Calculated properties

Compound  Symmetry  System  Theory  Remark  Result
NaTh<sub>3</sub>  Pm-3m  Zr dopant on a Na site, 1 out of 8  PET-OMat-S (machine-learned potential)  -  substitution energy -1.36 eV
ZrPtP<sub>2</sub>F<sub>2</sub>  Pm  2D sheet, number of layers: 2  PBE+D3(BJ)  -  calculated band-gap energy 0.00 eV
CrB-type nickel monoboride  -  neutral vacant Ni site, supercell of 24 atoms  LDA  -  density of states within about 0.4 eV of the Fermi energy 0.320 states/eV per atom
SnBiSbTe<sub>4</sub>  R3m  2D sheet, number of layers: 2  vdW-DF-cx  doubtful  electron affinity (EA) 4.36 eV